Calculated properties

## Sr2ScAsO6 (space group Fm-3m)
r²SCAN results
net spin moment: 0.00 μ_B/atom

## Rb15Ag8Tb8CuCl48 (space group #160)
r2SCAN+rVV10 results
remark: 4f moments left out
net spin moment: 0.00 μ_B/atom

## KSb$_{5}$S$_{8}$ (space group Pc)
r2SCAN+rVV10 results
net spin moment: 0.00 μ_B/atom

## WTi$_{7}$Lu$_{15}$LiO$_{40}$ (space group P1)
r²SCAN results
net spin moment: 0.00 μ_B/atom

## PtPdSr$_{2}$O$_{6}$ (space group P2$_{1}$/m)
r2SCAN+rVV10 results
net spin moment: 0.00 μ_B/atom

## Zn$_{2}$SrF$_{6}$ (space group P$\bar{3}$1m)
r²SCAN results
net spin moment: 0.00 μ_B/atom

## ZnNiY$_{2}$ (space group Amm2)
MS2 results
net spin moment: 0.00 μ_B/atom

## WCuAgTe$_{4}$ (space group I222)
r2SCAN+rVV10 results
net spin moment: 0.00 μ_B/atom

## TcPtP$_{8}$F$_{24}$ (space group P$\bar{4}$3m)
r2SCAN+rVV10 results
remark: the magnetic order is undecided
net spin moment: 0.09 μ_B/atom

## Cs2Mg25H52 (space group C2/m)
r2SCAN+rVV10 results
net spin moment: 0.00 μ_B/atom

## ReW$_{3}$C$_{4}$ (space group P$\bar{6}$m2)
r²SCAN results
net spin moment: 0.00 μ_B/atom

## Sn$_{2}$TaZr$_{2}$C$_{2}$ (space group P$\bar{3}$m1)
r²SCAN results
net spin moment: 0.00 μ_B/atom

## MgCdZn2Te4 (space group I-42m)
r²SCAN results
net spin moment: 0.00 μ_B/atom

## V2SiO5 (space group Fddd)
r2SCAN+U results
net spin moment: 0.00 μ_B/atom

## Y$_{2}$S$_{3}$ (space group Pnma)
r2SCAN+rVV10 results
net spin moment: 0.00 μ_B/atom

## InCd$_{2}$AgS$_{4}$ (space group Cmmm)
r2SCAN+rVV10 results
net spin moment: 0.00 μ_B/atom

## Hf$_{3}$GeO$_{8}$ (space group I$\bar{4}$2m)
HSE06 results
net spin moment: 0.00 μ_B/atom

## moganite (SiO2) (space group C2/c)
r2SCAN+rVV10 results
net spin moment: 0.00 μ_B/atom

## Cd$_{4}$CuZr$_{5}$ (space group P4/n)
r²SCAN results
net spin moment: 0.00 μ_B/atom

## Rb$_{12}$As$_{4}$Se$_{11}$ (space group P1)
HSE06+D3 results
net spin moment: 0.00 μ_B/atom

## CuMn$_{3}$ (space group P4/nmm)
r²SCAN results
net spin moment: 0.00 μ_B/atom

## NiInO3 (space group R3)
r²SCAN results
net spin moment: 0.20 μ_B/atom

## BiSnW$_{13}$V$_{3}$ (space group I4mm)
r²SCAN results
net spin moment: 0.00 μ_B/atom

## V$_{6}$Sc$_{3}$C$_{8}$ (space group P$\bar{3}$1m)
r²SCAN results
net spin moment: 0.00 μ_B/atom